DFT results

Compound	Space group	Case	Theory	Remark	Decrease in the lattice contribution to the thermal conductivity at 300 K [%]	Defect-induced thermal resistivity at 300 K [m K/kW]
3C-SiC	-	Fe replacing Si (Fe_{Si}), charge +2, 2 unpaired electrons, no free-carrier scattering, 1e20 defects/cm³	PBEsol (partly with r2SCAN force constants) + T-matrix and Boltzmann transport	the same calculation in r2SCAN missed its lab check on dopants that give free carriers; the defect's scattering is probably a little low; leaves out scattering by the defect's spin or reorientation; may not be converged in the phonon mesh; from a small supercell, whose images affect the defect strongly	49	2.0
α-Ga2O3	R-3c	B on Ga's site, charge +4, B relaxed off the site, no free-carrier scattering, 1e20 defects/cm³, averaged over directions	r2SCAN + T-matrix and Boltzmann transport	this method missed its lab check on dopants that give free carriers; the defect's scattering is probably a little low; rough, as an atom is too loosely held to be harmonic	42	45
diamond (C)	-	substitutional Ni (Ni_{C}), charge +2, no free-carrier scattering, 1e20 defects/cm³	PBEsol (partly with r2SCAN force constants) + T-matrix and Boltzmann transport	the same calculation in r2SCAN missed its lab check on dopants that give free carriers; from a small supercell, whose images affect the defect strongly	74	1.2
bixbyite In2O3	-	Ni interstitial defect (Ni_{i}), charge +4, no free-carrier scattering, 1e20 defects/cm³	HSE06 (partly with r2SCAN force constants) + T-matrix and Boltzmann transport	the same calculation in r2SCAN missed its lab check on dopants that give free carriers; the defect's scattering is probably a little low	39	51
2H-AlN	-	Au interstitial defect (Au_{i}), charge +1, no free-carrier scattering, 1e20 defects/cm³, averaged over directions	HSE06 (partly with r2SCAN force constants) + T-matrix and Boltzmann transport	the same calculation in r2SCAN missed its lab check on dopants that give free carriers; the defect's scattering is probably a little low; rough, as an atom is too loosely held to be harmonic	75	8.7